We ran r2SCAN on monoclinic PdNi3ZrHf2As4 in Pm and found that its nearest neighbours (Ni–As) is 2.38 Å, its nearest neighbours (Pd–As) is 2.46 Å, its nearest neighbours (Zr–As) is 2.60 Å and its nearest neighbours (Hf–As) is 2.70 Å. We ran r2SCAN on Ta3FeAl2C in Fd-3m and found that its mean Bader basin volume (Ta) is 15.1 Å³, its mean Bader basin volume (Fe) is 21.2 Å³, its mean Bader basin volume (Al) is 9.5 Å³ and its mean Bader basin volume (C) is 11.3 Å³. When monoclinic barium hafnium sulfide in C2/m is calculated with r²SCAN+rVV10, the energy of formation is -2.11 eV per atom. We ran r2SCAN on Sc6SbSe2S3 in C2/m and found that its absorption of a small sphere in water (400 to 700 nm) is 25 μm²/μm³ and its absorption of a small sphere in water (700 to 1350 nm) is 10 μm²/μm³. When monoclinic KBN2H6 in P2_1 is calculated with r²SCAN+rVV10, the electrons per atom (filled shells, K 3p) is 6.0, the band centre from the valence band top (filled shells, K 3p) is -12.64 eV, the electrons per atom (filled shells, B 2p) is 2.4, the band centre from the valence band top (filled shells, B 2p) is -2.90 eV, the electrons per atom (filled shells, N 2p) is 3.8 and the band centre from the valence band top (filled shells, N 2p) is -4.35 eV. We ran r2SCAN on Mn22AlC6 in Fm-3m and found that its net moment is 0.00 μB per atom. We ran r2SCAN on rhombohedral CuPt3B in R-3m and found that its theoretical band gap with spin-orbit coupling is 0.00 eV. When orthorhombic CrCu2S4 in Imma is calculated with r2SCAN, the net moment is 0.00 μB per atom. When rhombohedral Zr3FeF15 in R-3c is calculated with HSE06, the theoretical least direct gap is 5.86 eV. We ran r²SCAN+rVV10 on tetragonal AlZn2CuTe4 in I-42m and found that its quadrupole coupling size (Zn) is 0.500 MHz, its highest NQR line (Zn) is 0.150 MHz, its field gradient Vzz (Al) is 0.035 ×10²¹ V/m², its field gradient's asymmetry (Al) is 0.00, its quadrupole coupling size (Al) is 0.125 MHz and its highest NQR line (Al) is 0.038 MHz. We ran r2SCAN on orthorhombic Al2Ag5La in Immm and found that its mean Bader charge (La) is 1.53 e, its mean Bader charge (Ag) is -0.71 e and its mean Bader charge (Al) is 1.01 e. We ran r²SCAN+rVV10 on triclinic C2H6K3O8P in P-1 and found that its bulk over shear modulus is 2.37, its longitudinal sound speed is 4.73 km/s, its transverse sound speed is 2.46 km/s, its mean sound speed is 2.75 km/s, its Debye temperature is 359 K and its minimum lattice thermal conductivity is 1.0 W/(m K). When triclinic AlGaMgTe2Se2 in P1 is calculated with r²SCAN+rVV10, the mean electron mass is 0.45 electron masses. We ran r2SCAN on rhombohedral ZrSr7Si6O21 in R-3 and found that its energy of formation is -3.29 eV per atom. We ran r2SCAN on Al2TeO6 in P321 and found that its nearest neighbours (Al–O) is 1.88 Å and its nearest neighbours (Te–O) is 1.91 Å. We ran r²SCAN+U on cubic MnCu4Cl6F in F-43m and found that its unscreened plasma energy of free electrons is 0.66 eV, its lowest plasmon is 0.89 eV, its width of clear window above plasmon is 2.60 eV, its sunlight absorbed by an opaque piece is 87 %, its daylight through a 10 nm film is 95 % and its mean interband ε2 from 800 to 2500 nm is 1.0.